Simulation summary

Within r2SCAN+rVV10, an F atom (in F3S, which has no bond to the surface; bonded to S; F-S 1.58 Å; one of 2 alike) of reacted SF6 (split into F3S (with no bond to the surface) and 3 × F (on Al)) on adsorbate-free Al(111) (coverage 0.91 per nm²) (remark: other products may be lower) is found to have a height h above the top non-H atom of the adsorbate-free slab of 3.2 Å.
Within r2SCAN+rVV10, an O atom (bonded to C and Ti, and to Al of the surface; O-C 1.44 Å, O-Ti 1.99 Å, O-surface Al 1.89 Å) of intact adsorbed Ti(OiPr)4 on amorphous Al2O3 with a surface OH density of 7.2 nm⁻² (coverage 0.45 per nm²) (remark: one small patch, and a learned potential made the glass; the surface is metastable, as it has a lower form; a bond of the surface opens) is found to have a height h above the top non-H atom of the adsorbate-free slab of -0.1 Å.
A C atom (in C11H10Co2O5; bonded to O and Co, and to Cu of the surface; C-O 1.17 Å, C-Co 1.84 Å, C-surface Cu 2.05 Å; one of 2 alike) of the adsorbed product of the step CCTBA → CO* + C11H10Co2O5* (CCTBA dissociates at its Co-C bond) on adsorbate-free Cu(111) (coverage 1.14 per nm²) was studied in r2SCAN+rVV10 (remark: the product may have lower forms), where its height h above the top non-H atom of the adsorbate-free slab equals 2.1 Å.
Within r2SCAN+rVV10, an F atom (bonded to Ta, and to Hf of the surface; F-Ta 2.05 Å, F-surface Hf 2.13 Å) of intact adsorbed TaF5 on hydroxyl-covered monoclinic HfO2(-111) with OH densities of 2.3 nm⁻² (terminal) and 2.3 nm⁻² (bridging) (coverage 0.76 per nm²) (remark: partly dissociated, with a bond stretched by over 18%; a bond of the surface opens) is found to have a height h above the top non-H atom of the adsorbate-free slab of 0.4 Å.